First-principles data

We ran HSE06 on bismuth tantalate in C2/c, #15 and found that its ε∞ is 5.09, its frequency of the lowest Γ-point optical mode is -42 1/cm and its highest phonon frequency at Γ with the non-analytical term correction is 914 1/cm. When ZrRuSi3 (zirconium ruthenium silicide) in I4mm, #107 is calculated with r2SCAN, the theoretical density is 5.78 g/cc, the energy relative to the most stable decomposition products is 233 meV/atom, the cohesive energy (E_coh) is 5.69 eV/atom and the DOS at the Fermi level is 0.48 per eV per atom. We ran r2SCAN on Si2B3O4N3 in P1, #1 and found that its theoretical density is 2.39 g/cc, its energy relative to the most stable decomposition products is 37 meV/atom and its cohesive energy (E_coh) is 6.63 eV/atom. We ran r2SCAN on RbF3 (rubidium fluoride) in R-3m, #166 and found that its ε∞ is 2.59. When Ba3Ni4P4H2 in P4/mmm is calculated with r2SCAN, the theoretical density is 5.34 g/cc, the energy relative to the most stable decomposition products is 37 meV/atom, the cohesive energy (E_coh) is 4.11 eV/atom and the DOS at the Fermi level is 0.52 per eV per atom. When cotunnite-type lead(II) bromide in Pnma, #62 is calculated with r2SCAN+rVV10, the lowest optical phonon frequency is 21 1/cm and the highest phonon frequency at Γ with the non-analytical term correction is 151 1/cm. When potassium hexahydridosilicate in P6_3mc, #186 is calculated with HSE06, the theoretical band gap is 3.04 eV. We ran r2SCAN+rVV10 on Ge3Br2Cl4 in P-1, #2 and found that its net spin moment is 0.00 Bohr magnetons per atom. We ran r2SCAN on gallium(III) selenide in R3m, #160 and found that its net spin moment is 0.00 Bohr magnetons per atom. When NaTlTeO3 in P3_1, #144 is calculated with r2SCAN+rVV10, the net spin moment is 0.00 Bohr magnetons per atom. When In2Ge3Se2Cl2 in P-3m1, #164 is calculated with r2SCAN+rVV10, the net spin moment is 0.00 Bohr magnetons per atom. We ran r2SCAN on CuScSeS in C2/m, #12 and found that its theoretical density is 4.65 g/cc, its energy relative to the most stable decomposition products is 1 meV/atom and its cohesive energy (E_coh) is 4.74 eV/atom. When K2InSb2 in C2/m is calculated with r2SCAN+rVV10, the theoretical smallest valence-to-conduction band separation at the same k-point is 0.94 eV. When BaAl2Te4 (barium aluminum telluride) in I422, #97 is calculated with r2SCAN+rVV10, the m*e along the lightest axis is 0.31 m0, the electron effective mass in the heaviest direction is 0.34 m0, the m*_DOS,e is 0.32 m0, the energy separation to the next conduction band at the CBM is 1.33 eV, the closest approach in energy of the next band to the lowest conduction band in the vicinity of the CBM is 1.25 eV and the minimum eigenvalue of the hole effective-mass tensor is 0.43 m0. When KNaBeH4 (potassium sodium beryllium hydride) in P6_3, #173 is calculated with r2SCAN, the formation energy per atom is -0.32 eV/atom. We ran r2SCAN on NaCu2S2 (sodium copper sulfide) in P4mm, #99 and found that its formation energy per atom is -0.59 eV/atom. We ran PBEsol on Nb2In7C (niobium indium carbide) in R-3m, #166 (wavelength: 633, thickness: 10) and found that its smallest eigenvalue of the plasma frequency tensor is 3.96 eV, its second-largest principal plasma energy ħω_p as a fraction of the largest is 1, its 633 nm reflectivity is 81 %, its plasmonic quality factor −ε1/ε2 at 633 nm is 1.07, its lightness L* is 92 and its colour coordinate a* is 0.00. When LiBBr4 in Cmcm, #63 is calculated with rev-vdW-DF2, the net spin moment is 0.00 Bohr magnetons per atom. We ran r2SCAN on BaMg2F6 (barium magnesium fluoride) in P4/mmm, #123 and found that its net spin moment is 0.00 Bohr magnetons per atom. We ran r2SCAN on KIn(SeO4)2 in R-3, #148 and found that its theoretical density is 4.05 g/cc, its energy relative to the most stable decomposition products is -31 meV/atom and its cohesive energy (E_coh) is 3.79 eV/atom. We ran r2SCAN+rVV10 on MgMn2Sb2 (magnesium manganese antimonide) in P-3m1, #164 and found that its theoretical density is 5.28 g/cc and its cohesive energy (E_coh) is 3.11 eV/atom. We ran HSE06 on zinc selenite in Pnma, #62 and found that its theoretical band gap is 5.18 eV. When CsRbMoSe4 (cesium rubidium molybdenum selenide) in Pnma, #62 is calculated with r2SCAN, the clamped-ion permittivity ε∞ computed with the r2SCAN functional is 5.09. When Cs2Na3(CN2)2(N3) in P1, #1 is calculated with r2SCAN, the net spin moment is 0.00 Bohr magnetons per atom.